DFT results

A C atom (in C12H14O3Y; bonded to H, O and 2 C) of the adsorbed product of the step O-Y(MeCp)2* + O3 → O-Y(MeCp)(MeCpO3)* (earlier: Y(MeCp)3 binds at O-H and loses MeCp as MeCpH) on (101) surface of α-cristobalite SiO₂ with a single-silanol density of 4.9 nm⁻² (coverage 0.61 per nm²) was studied in r2SCAN ΔSCF on r2SCAN+rVV10 geometries (remark: its lab check passed, but had no case like this; the product may have lower forms), where its C 1s BE (vs. E_vac of the adsorbate-free surface, one-point calibration to experiment) equals 291.67 eV.
An O atom (bonded to O) of intact adsorbed O3 on fluorinated monoclinic HfO2(-111), with 18.3 F per nm² (coverage 0.76 per nm²) was studied in r2SCAN on r2SCAN+rVV10 geometries (remark: the surface is metastable, as it has a lower form), where its O Bader charge (ground state) equals -0.04 e.
Ag_Ni in a-Ni₅₀Zr₅₀ (mean over sites) was studied in DFT-r2SCAN (remark: not checked against measurements; a learned potential made the glass; only 1 site gave a value; sites were chosen for an easy hop of the host's atom), where its binding energy with an adjacent nickel vacancy, positive when binding is favorable equals -0.12 eV and its barrier to jump into a neighbouring Ni vacancy equals 0.26 eV.
Within RPBE//r2SCAN+rVV10, the reaction OH* + N2H4 → NHNH2* + H2O (surface group's replacement) on wurtzite ZnO(0001) with a bridging hydroxyl coverage of 5.6 OH/nm² (1.08 nm² cell) (remark: not checked against measurements; a more strongly bound state lies off this path; the polar slab has an unscreened field) is found to have an adsorption energy before reaction, E(adsorbed) − E(separated) of -0.71 eV.